Within SG4, the (10-10) surface of PtCu4Ga [P-3m1] (7.2 Å film) is found to have a WF of 4.77 eV.
A substitutional Ti impurity at the Mo site (Ti_Mo) in orthorhombic molybdenum diphosphide (MoP2) [Cmc21, no. 36] (site fraction 1/12) was studied in r2SCAN meta-GGA, where its substitution energy E_sub equals -0.60 eV.
The (001) face of inverse trirutile V2WO6 (17.2 Å thick layer) was studied in DFT (PBEsol) (remark: doubtful: the cells may differ in a second way, such as a distortion that only some of them made, so their differences needn't come from the stated change), where its magnetic moment per atom equals 0.20 Bohr magnetons per atom.
Within r2SCAN meta-GGA, neutral Sb on the Ge site (Sb_Ge) in tetragonal Ti5Ge2Sb [I4/mcm, no. 140] (32-atom supercell, elemental reference states) is found to have a defect formation energy of 0.69 eV.
Within HSE06 hybrid DFT, triclinic ZnCd5S2Te4 [P1, no. 1] is found to have a lattice constant a of 4.432 Å, a lattice constant b of 7.707 Å and a cell parameter along the c axis of 11.65 Å.
orthorhombic RbCs3Br4F4 [Amm2, no. 38] was studied in DFT (PBEsol), where its effective mass of electrons equals 1.23 mₑ.
A substitutional Si impurity at the P site (Si_P) (site 4 of 6) in trigonal AlB2P3 [P3m1, no. 156] (site fraction 1/18) was studied in SevenNet-0 (machine-learned potential), where its substitution energy E_sub equals 1.40 eV.
Within HSE06 hybrid DFT, the (001) face of orthorhombic cesium tetrafluoroborate (CsBF4) [Pnma, no. 62] (11.5 Å thick layer) is found to have a theoretical band-gap energy of 9.31 eV.